First-principles data

crystal & symmetry & case & theory & remark & result \\
\hline
amorphous SiO$_{2}$ (densified) & - & one Kr atom, site of lowest insertion energy in one supercell, nearest atom of the unperturbed glass 2.95 Å from its center, tightest contact Kr–O 3.03 Å & r2SCAN+rVV10 & not checked against measurements; the glass is a bond-switching model & dissolution energy (referenced to the free gas, negative if favorable) -0.05 eV; solution-energy zero-point correction ΔE$_{ZPE}$ 0.01 eV \\
Al$_{3}$Sc & Pm-3m & titanium dopant on a scandium site & DFT (r2SCAN) & not checked against measurements & dissolution energy of Ti with elemental bulk Ti and Sc as reference states 0.35 eV \\
Nb & Im-3m & interstitial oxygen, lowest-energy site, O coordinated by 6 Nb, O from H$_{2}$O with H$_{2}$ released & PBEsol on rescaled r2SCAN geometries & the same calculation in r2SCAN missed its lab check on heats of solution & solution energy without ZPE correction -1.38 eV; solution energy including r2SCAN zero-point energy -1.60 eV \\
AlCTi$_{2}$ & P6$_{3}$/mmc & copper dopant on a carbon site & optB86b-vdW on r2SCAN geometries & not checked against measurements & heat of solution of copper (references: bulk Cu, diamond-phase carbon) 5.60 eV \\
amorphous phase of Ta$_{2}$O$_{5}$ & - & one Ar atom, site of lowest insertion energy in one supercell, nearest atom of the unperturbed glass 3.22 Å from its center, tightest contact Ar–O 3.23 Å & PBE0-D3(BJ) on r2SCAN+rVV10 geometries & not checked against measurements; a learned potential made the glass & dissolution energy (referenced to the free gas, negative if favorable) -0.29 eV \\
amorphous Si$_{36}$O$_{75}$H$_{6}$ cell representing SiO$_{2}$ with one OH per six silicon atoms & - & one HF molecule, site of lowest insertion energy in one supercell, nearest atom of the unperturbed glass 2.55 Å from its center, tightest contact H–O 1.59 Å & PBE0-D3(BJ) on r2SCAN+rVV10 geometries & not checked against measurements; the glass is a bond-switching model & dissolution energy (referenced to the free gas, negative if favorable) -0.55 eV \\
extra La atom in organosilicate glass (SiCOH) whose bridges are one-quarter CH$_{2}$ & - & in charge state +1, E$_{F}$ = (E$_{VBM}$ + E$_{CBM}$)/2, averaged over the most favourable site per cell & DD-PBE0 on r2SCAN geometries & not checked against measurements; the glass is a bond-switching model & solution energy relative to a free La atom -4.40 eV \\
RuAl & Pm-3m & Pd on Al's site & PBEsol on r2SCAN geometries & not checked against measurements & dissolution energy of Pd with elemental bulk Pd and Al as reference states 2.16 eV \\
interstitial Tl in amorphous SiO$_{2}$ & - & in the 0 charge state, mean over the most stable site of each cell & DD-PBE0 on r2SCAN geometries & not checked against measurements; a learned potential made the glass & solution energy relative to a free Tl atom 0.02 eV \\
an extra Cu atom in amorphous TiB2 & - & relaxed from the largest voids, mean over sites & DFT (r2SCAN) & not checked against measurements; a learned potential made the glass; the glass settled further at some sites & incorporation energy with respect to bulk Cu 0.00 eV \\
Si$_{2}$Ti & Fddd & interstitial indium & DFT (r2SCAN) & not checked against measurements; it pushes an atom of Si off its site & E$_{sol}$(In) vs. bulk In 3.82 eV \\
N$_{5}$Ta$_{4}$ & I4/m & silver dopant on a tantalum site & optB86b-vdW on r2SCAN geometries & not checked against measurements & dissolution energy of Ag with elemental bulk Ag and Ta as reference states 5.39 eV \\
one excess K atom in amorphous carbon hydrogenated to 36 at.% H & - & in the 0 charge state, mean over the most stable site of each cell & DFT (r2SCAN) & not checked against measurements; the glass is a bond-switching model; the glass settled further in some cells; charge or spin leaves the guest in some cells; an electronic state is unsure & incorporation energy with respect to bulk K 0.09 eV; solution energy relative to a free K atom -0.76 eV \\
an extra In atom in amorphous Ta4N5 & - & relaxed from the largest voids, mean over sites & DFT (r2SCAN) & not checked against measurements; a learned potential made the glass; the glass settled further at some sites & incorporation energy with respect to bulk In 1.77 eV \\
NTa$_{2}$ & P-31m & tin dopant on a tantalum site, element-rich limits at μ$_{i}$ = μ$_{i}$(pure element) or where a vacancy formation energy reaches zero, other compounds neglected & DFT (r2SCAN) & not checked against measurements & Sn impurity formation energy in the Ta-rich limit, referenced to bulk Sn 3.68 eV; Sn impurity formation energy in the N-rich limit, referenced to bulk Sn 2.14 eV \\
NV & P-6m2 & aluminum dopant on a vanadium site & optB86b-vdW on r2SCAN geometries & not checked against measurements; a structure wasn't relaxed in its final electronic state & dissolution energy of Al with elemental bulk Al and V as reference states 2.40 eV \\
Cu & Fm-3m & one sulfur atom captured by a single vacancy, S coordinated by 12 Cu, vacancy formation energy included, S from H$_{2}$S releasing H$_{2}$ & r2SCAN+rVV10 on rescaled r2SCAN geometries & not checked against measurements & solution energy without ZPE correction 0.73 eV; solution energy including r2SCAN zero-point energy 0.62 eV \\
interstitial Mg in amorphous WN & - & relaxation started from the biggest holes in the network, averaged over sites & DFT (r2SCAN) & not checked against measurements; a learned potential made the glass; the glass settled further at some sites & incorporation energy with respect to bulk Mg -1.29 eV \\
H$_{12}$Si$_{108}$ model of a-Si:H with 10% H & - & one H2O molecule, site of lowest insertion energy in one supercell, nearest atom of the unperturbed glass 2.54 Å from its center, tightest contact H–H 1.83 Å & r2SCAN on r2SCAN+rVV10 geometries & not checked against measurements; a learned potential made the glass; for the intact gas, which may also react with the glass & dissolution energy (referenced to the free gas, negative if favorable) -0.35 eV \\
an extra La atom in amorphous Al2SiO5 & - & charge +1, Fermi level at mid-gap, mean over cells' lowest sites & r2SCAN+rVV10 on r2SCAN geometries & not checked against measurements; a learned potential made the glass & incorporation energy with respect to bulk La -2.41 eV; solution energy relative to a free La atom -6.63 eV \\
Mo & Im-3m & one boron atom captured by a single vacancy, B coordinated by 13 Mo, vacancy formation energy included, B from B$_{2}$H$_{6}$ releasing H$_{2}$ & RPBE on rescaled r2SCAN geometries & not checked against measurements & solution energy without ZPE correction 2.09 eV; solution energy including r2SCAN zero-point energy 1.70 eV \\
Co & Fm-3m & interstitial hydrogen, FM, lowest-energy site, H coordinated by 6 Co, relative to H$_{2}$ gas & r2SCAN on rescaled RPBE geometries & this functional tends to overestimate metals' moments & solution energy without ZPE correction 0.39 eV; dissolution energy with RPBE zero-point correction 0.41 eV \\
AlTi & P4/mmm & bound F–vacancy pair, with the vacancy on the Ti site,, F with 4 Ti neighbors, one Al vacates its site to form the antisite Al_Ti, incl. vacancy formation, μ_F from F$_{2}$(g), μ_Ti from pure Ti & r2SCAN+rVV10 on rescaled r2SCAN geometries & not checked against measurements; run without spin, though r2SCAN would give the crystal moments & solution energy without ZPE correction -1.09 eV; solution energy including r2SCAN zero-point energy -1.07 eV \\
an extra K atom in hydrogenated amorphous silicon carbide (SiC:H) with 42% H & - & charge +1, Fermi level at mid-gap, mean over cells' lowest sites & r2SCAN+rVV10 on r2SCAN geometries & not checked against measurements; the glass is a bond-switching model; the glass settled further in some cells & incorporation energy with respect to bulk K -0.62 eV; solution energy relative to a free K atom -1.53 eV \\